Calculations on Ni3Ag2Co3 (#156) with EAM (force field) yield a bulk elastic modulus of 132 GPa.
Calculations on YPb2 (Cmcm) with GGA-PBEsol yield a density of states within about 0.2 eV of the Fermi energy of 0.496 states/eV per atom.
With GGA-PBEsol, we obtain for Al7P3Bi2Sb2 (#160) a mean atomic volume of 25.9 Å³/atom.
With PET-MAD-S 1.6+D3(BJ) (machine-learned potential), we obtain for C2F6S (#11) (at 1 GPa) (remark: without LO-TO splitting) a highest-frequency Γ mode without LO–TO splitting of 1793 cm^-1.
With HSEsol, we obtain for TiCrMo (Imma) a calculated band-gap energy of 0.00 eV.
With GGA-PBEsol, we obtain for Ru3Al5 (Amm2) a density of states within about 0.2 eV of the Fermi energy of 0.686 states/eV per atom, a GH of 81.82 GPa, an E_VRH of 210.6 GPa, a ν (Hill average) of 0.287, a polycrystalline P-wave velocity of 6.509 km/s and a transverse wave speed cT in a polycrystalline solid of 3.559 km/s.
Calculations on NiAu8 (I4/mmm) with GGA-PBEsol yield a bulk elastic modulus of 179 GPa.
With r2SCAN+D3(BJ), we obtain for Sc3GaC (P63/mmc) an E_f of -0.71 eV atom⁻¹.
Calculations on Ti2TaHfN2 (#6) with HSE yield a calculated band-gap energy of 0.00 eV.
With HISS, we obtain for CdZn2BeSe4 (#111) a calculated band-gap energy of 2.89 eV.
With GGA-PBEsol, we obtain for Cd3Ti4 (#191) a lowest zone-center optical phonon frequency (negative if imaginary) of 64.57 cm^-1.
Calculations on Au4Zr (#87) with HSE (remark: without LO-TO splitting) yield a highest-frequency Γ mode without LO–TO splitting of 177 cm^-1.
With r²SCAN, we obtain for Hg2Cu4SiGeS8 (#6) (+1% uniaxial strain along [100], other dimensions held) (remark: without LO-TO splitting) a highest-frequency Γ mode without LO–TO splitting of 496 cm^-1.
With GGA-PBEsol, we obtain for CdMgSi2As4 (#82) (+2.4% uniaxial strain along [110]) a lowest zone-center optical phonon frequency (negative if imaginary) of 55.72 cm^-1.
With HSE, we obtain for Ni3CoF4Br4 (#8) (remark: not the ground state; doubtful: it includes the strain energy of another functional's geometry) an energy of mixing ΔE_mix (reference states: CoFBr and NiFBr, both in space group P21/m) of 0.859 meV/atom.
With DD-RSH-CAM, we obtain for Li4OBr2 (#139) a calculated Eg^dir of 7.565 eV.
Calculations on calcium fluorotitanate (#225) with LDA yield an orientationally averaged electronic relative permittivity εr,∞ of 2.173, an orientationally averaged refractive index in the long-wavelength limit of 1.474 and a refractive index difference ne − no of 0.000.
Calculations on CdLiCsSe2 (#119) with r²SCAN yield an effective mass of electrons of 0.22 m₀.
Calculations on CoTiS2 (#162) with r2SCAN+rVV10 yield a net spin moment of 0.75 μB/atom.
Calculations on TaVGa2 (Amm2) (-0.8% biaxial strain in the (001) plane) with r²SCAN yield a mean atomic volume of 15.2 Å³/atom.
With r2SCANh+SOC, we obtain for HgSiF6 (R-3) (on the lattice of HgGeF6) a calculated band-gap energy of 4.76 eV.
With HSE, we obtain for Ga3In2P2As3 (#160) a calculated Eg^dir of 0.889 eV and a reciprocal of the direction-averaged inverse hole effective mass of 0.180 m₀.
Calculations on AlGaIn2As4 (#156) (on the lattice of In2GaAlP4) with WC yield a calculated Eg^dir of 0.268 eV.
With GGA-PBEsol, we obtain for CuV2C (#166) a C13 of 121.1 GPa, a C33 of 299.0 GPa, a C44 of 83.26 GPa, a free-carrier plasma energy averaged over all directions of 4.139 eV, an intraband plasma energy for polarisation parallel to the basal plane of 4.191 eV and an ωp ∥ c of 4.031 eV.
With r2SCAN+SOC, we obtain for Ru7Ag (#123) a density of states within about 0.2 eV of the Fermi energy of 0.992 states/eV per atom.
Calculations on PtMoZrHf (#99) with r²SCAN yield a basal-plane ρλ of 10.81 10⁻¹⁶ Ω m² and a ρ0λ along c of 16.72 10⁻¹⁶ Ω m².
With r²SCAN, we obtain for Mg5Se3Te2 (#44) a reciprocal of the direction-averaged inverse hole effective mass of 0.648 m₀.
Calculations on Sc2NS (P63/mmc) with PET-OMat-S (machine-learned potential) yield a C44 of 101.6 GPa, a ν (Hill average) of 0.219, a polycrystalline P-wave velocity of 8.151 km/s, a transverse wave speed cT in a polycrystalline solid of 4.891 km/s and a θD from elastic constants of 660.5 K.
With LDA, we obtain for Na4Rb3CsSe2Te2 (#107) (remark: doubtful: it includes the strain energy of another functional's geometry) an energy of mixing ΔE_mix (reference states: Rb2Na2SeTe and Cs2Na2SeTe, both in space group P4mm) of 0.683 meV/atom.
With evGW@r2SCAN, we obtain for SnHgLi2SeTe3 (#8) (+1.6% uniaxial strain along [010]) a calculated band-gap energy of 1.52 eV.
With GGA-PBEsol, we obtain for Pt2SeS (#69) (remark: doubtful: two programs disagree under PBEsol) a calculated band-gap energy of 0.23 eV.
With PET-MAD-S 1.6 (machine-learned potential), we obtain for In4Ag3ZnZr4 (#44) a bulk elastic modulus of 89 GPa.